Computed values

Crystal  Space group  Functional  Result
orthorhombic CePuI4  Imma, #74  r2SCAN+U  nearest-neighbour bond length d(Ce–I) 3.24 Å; nearest-neighbour bond length d(Pu–I) 3.24 Å
monoclinic Mn2Sb3Te  Pm, #6  r2SCAN  ρλ along the worst axis 55.0 ×10⁻¹⁶ Ω m²